## bare β-Mo2N(001), etch step CF4(g) → CF3 (on 3 Mo) + F (on 1 Mo) (CF4 breaking its C-F bond), 1.44 nm² cell
r2SCAN+rVV10 results
remark: its electronic state is in doubt; r2SCAN+rVV10's magnetism here may be an artefact; the surface is metastable, as it has a lower form
r(F-C) at the TS, bond broken: 1.82 Å
minimum possible magnitude of the TS imaginary frequency: 489 cm-1

## bare RuO₂(110) surface, etch step CHF3(g) → CHF2 (on 1 O and 1 Ru) + F (on 1 Ru) (CHF3 breaking its C-F bond), 1.18 nm² cell
r2SCAN+rVV10 results
remark: r2SCAN+rVV10's magnetism here may be an artefact
r(F-C) at the TS, bond broken: 2.25 Å
minimum possible magnitude of the TS imaginary frequency: 311 cm-1